Computed values

compound; space group; method; volumetric mass density [g/cm3]; mean NN distance [Å]; unit-cell parameter a [Å]; c-axis length [Å]; average distance from In to its 6 nearest neighbors [Å]; average distance from Al to its 6 nearest neighbors [Å]
rhombohedral Al₃In₃O₁₂Sc₂; R3; GGA-PBEsol; 5.483; 1.956; 5.199; 27.45; 2.176; 1.954